{"formula": "Al3In2GaN2As4", "sg": "Cm, monoclinic", "xc": "PET-OMAD-S (machine-learned potential)", "shear modulus (Hill average) [GPa]": 26.62, "Young's modulus (Hill average) [GPa]": 70.88, "highest zone-centre vibration of the computed cell [cm⁻¹]": 597.7, "Poisson's ratio (Hill average)": 0.332, "Vickers hardness (empirical estimate) [GPa]": 4.019, "longitudinal speed of sound in a polycrystal [km/s]": 4.608}
{"formula": "RbSc2F7", "sg": "Cmmm, orthorhombic", "xc": "SevenNet-l3i5 (machine-learned potential)", "shear modulus (Hill average) [GPa]": 37.84, "Young's modulus (Hill average) [GPa]": 96.72, "Poisson's ratio (Hill average)": 0.278, "longitudinal speed of sound in a polycrystal [km/s]": 5.989, "transverse speed of sound in a polycrystal [km/s]": 3.320, "elastic Debye temperature [K]": 447.3}
{"formula": "Zr3MoN6", "sg": "Cmc21", "xc": "PET-OMat-S (machine-learned potential)", "shear modulus (Hill average) [GPa]": 76.56, "Young's modulus (Hill average) [GPa]": 199.8, "highest zone-centre vibration of the computed cell [cm⁻¹]": 868.8, "Poisson's ratio (Hill average)": 0.305, "longitudinal speed of sound in a polycrystal [km/s]": 6.744, "transverse speed of sound in a polycrystal [km/s]": 3.572}
{"formula": "Ga2PbBr6", "sg": "R3, rhombohedral", "xc": "MACE-MPA-0+D3(BJ) (machine-learned potential)", "shear modulus (Hill average) [GPa]": 5.55, "Young's modulus (Hill average) [GPa]": 13.73, "elastic constant C11 [GPa]": 18.02, "elastic constant C12 [GPa]": 5.02, "elastic constant C13 [GPa]": 2.63, "elastic constant C33 [GPa]": 21.54}
{"formula": "V3Ru4Ni", "sg": "I4/mmm, tetragonal", "xc": "SevenNet-l3i5 (machine-learned potential)", "shear modulus (Hill average) [GPa]": 63.21, "Young's modulus (Hill average) [GPa]": 174.3, "elastic constant C11 [GPa]": 334.1, "elastic constant C12 [GPa]": 196.3, "elastic constant C13 [GPa]": 200.2, "elastic constant C33 [GPa]": 303.3}
{"formula": "HfZrTi2Cu4Si8", "sg": "I4mm, tetragonal", "xc": "PET-OMAD-S (machine-learned potential)", "shear modulus (Hill average) [GPa]": 80.75, "Young's modulus (Hill average) [GPa]": 200.9, "highest zone-centre vibration of the computed cell [cm⁻¹]": 371.2, "energy of mixing from ZrTiCu2Si4 and HfTiCu2Si4 in the P4mm structure [meV/atom]": 0.268, "Poisson's ratio (Hill average)": 0.244, "longitudinal speed of sound in a polycrystal [km/s]": 6.205}
{"formula": "Y2RhAl8", "sg": "P4/mmm", "xc": "PET-OMat-S (machine-learned potential)", "shear modulus (Hill average) [GPa]": 60.96, "Young's modulus (Hill average) [GPa]": 148.0, "elastic constant C11 [GPa]": 173.7, "elastic constant C12 [GPa]": 36.62, "elastic constant C13 [GPa]": 45.93, "elastic constant C33 [GPa]": 170.6}
{"formula": "Ti6Ni3AgAl2", "sg": "I4mm, tetragonal", "xc": "EAM (force field)", "shear modulus (Hill average) [GPa]": 31.23, "Young's modulus (Hill average) [GPa]": 84.27, "highest zone-centre vibration of the computed cell [cm⁻¹]": 294.2, "energy of mixing from Ti3Ni2Al and Ti3Ag2Al in the P4/mmm structure [meV/atom]": 27.43, "Poisson's ratio (Hill average)": 0.349, "longitudinal speed of sound in a polycrystal [km/s]": 4.980}
{"formula": "La2SeS3", "sg": "Pc", "xc": "MACE-MPA-0 (machine-learned potential)", "shear modulus (Hill average) [GPa]": 36.32, "Young's modulus (Hill average) [GPa]": 93.30, "highest zone-centre vibration of the computed cell [cm⁻¹]": 292.2, "energy of mixing from LaSe2 and LaS2 in the P21/c structure [meV/atom]": -0.691, "Poisson's ratio (Hill average)": 0.284, "longitudinal speed of sound in a polycrystal [km/s]": 4.788}
{"formula": "Zr2CuZn6", "sg": "P-3m1", "xc": "PET-OMAD-S (machine-learned potential)", "shear modulus (Hill average) [GPa]": 45.59, "Young's modulus (Hill average) [GPa]": 120.5, "elastic constant C11 [GPa]": 186.9, "elastic constant C12 [GPa]": 62.67, "elastic constant C13 [GPa]": 90.84, "elastic constant C33 [GPa]": 148.8}
{"formula": "SrZn2F6", "sg": "C2/m, monoclinic", "xc": "PET-MAD-S 1.6 (machine-learned potential)", "shear modulus (Hill average) [GPa]": 21.54, "Young's modulus (Hill average) [GPa]": 57.78, "Poisson's ratio (Hill average)": 0.341, "longitudinal speed of sound in a polycrystal [km/s]": 4.614, "transverse speed of sound in a polycrystal [km/s]": 2.266, "elastic Debye temperature [K]": 309.8}
{"formula": "Si4As3NO2", "sg": "P1", "xc": "SevenNet-0 (machine-learned potential)", "shear modulus (Hill average) [GPa]": 17.91, "Young's modulus (Hill average) [GPa]": 46.77, "highest zone-centre vibration of the computed cell [cm⁻¹]": 717.1, "Poisson's ratio (Hill average)": 0.306, "longitudinal speed of sound in a polycrystal [km/s]": 4.286, "transverse speed of sound in a polycrystal [km/s]": 2.267}
{"formula": "Ir4Zn5", "sg": "I4/mmm, tetragonal", "xc": "PET-OMat-S (machine-learned potential)", "shear modulus (Hill average) [GPa]": 72.40, "Young's modulus (Hill average) [GPa]": 191.4, "elastic constant C11 [GPa]": 313.6, "elastic constant C12 [GPa]": 94.07, "elastic constant C13 [GPa]": 131.3, "elastic constant C33 [GPa]": 271.2}
{"formula": "Fe3Co6NiPd5", "sg": "Cm, monoclinic", "xc": "MACE-MPA-0 (machine-learned potential)", "shear modulus (Hill average) [GPa]": 70.78, "Young's modulus (Hill average) [GPa]": 186.0, "highest zone-centre vibration of the computed cell [cm⁻¹]": 228.6, "Poisson's ratio (Hill average)": 0.314, "longitudinal speed of sound in a polycrystal [km/s]": 5.238, "transverse speed of sound in a polycrystal [km/s]": 2.729}
{"formula": "Pb3S2Se", "sg": "C2/c, monoclinic", "xc": "PET-MAD-S 1.6 (machine-learned potential)", "shear modulus (Hill average) [GPa]": 25.33, "Young's modulus (Hill average) [GPa]": 65.57, "Poisson's ratio (Hill average)": 0.294, "longitudinal speed of sound in a polycrystal [km/s]": 3.371, "transverse speed of sound in a polycrystal [km/s]": 1.820, "elastic Debye temperature [K]": 199.9}
{"formula": "Hf3TiP4", "sg": "P3m1, trigonal", "xc": "SevenNet-0 (machine-learned potential)", "shear modulus (Hill average) [GPa]": 56.51, "Young's modulus (Hill average) [GPa]": 147.3, "elastic constant C11 [GPa]": 169.4, "elastic constant C12 [GPa]": 83.53, "elastic constant C13 [GPa]": 108.2, "elastic constant C33 [GPa]": 198.5}